Simulation summary

Formula & Space group & Case & Method & Energy difference ΔE with respect to the unstrained lattice [meV atom⁻¹] & Direction-averaged in-plane stress σ$_{ip}$ (positive for tension) [GPa] \\
\hline
V2HfTa2C5 & Immm & +0.8% biaxial strain in the (010) plane & GGA-PBEsol & 2.740 & 5.800 \\